Calculated properties

## bixbyite In2O3, H_i, charge state +1
r2SCAN results
remark: such values missed their lab check, which had only other elements
initial-state In 3d binding-energy shift from the perfect crystal (one atom 2.3 Å from the defect's centre): 0.59 eV
initial-state In 3d binding-energy shift from the perfect crystal (one atom 2.6 Å from the defect's centre, the lower in value of 2 sorts there): 0.45 eV
initial-state In 3d binding-energy shift from the perfect crystal (one atom 2.6 Å from the defect's centre, the higher in value of 2 sorts there): 0.51 eV
initial-state In 3d binding-energy shift from the perfect crystal (mean over 2 atoms 2.9 Å from the defect's centre): 0.33 eV
initial-state In 3d binding-energy shift from the perfect crystal (one atom 3.0 Å from the defect's centre): 0.33 eV
initial-state In 3d binding-energy shift from the perfect crystal (one atom 3.7 Å from the defect's centre): 0.65 eV

## monoclinic ZnGaInO4 (space group P2/m), N_i, row-ordered Ga/Zn, charge state +3
r2SCAN results
remark: such values missed their lab check, which had only other elements
initial-state In 3d binding-energy shift from the perfect crystal (one atom 2.3 Å from the defect's centre): 1.02 eV
initial-state Ga 2p binding-energy shift from the perfect crystal (one atom 2.5 Å from the defect's centre): 1.84 eV
initial-state Zn 2p binding-energy shift from the perfect crystal (one atom 3.0 Å from the defect's centre): 1.62 eV
initial-state Zn 2p binding-energy shift from the perfect crystal (one atom 3.1 Å from the defect's centre): 1.60 eV
initial-state In 3d binding-energy shift from the perfect crystal (mean over 2 atoms 3.2 Å from the defect's centre): 1.04 eV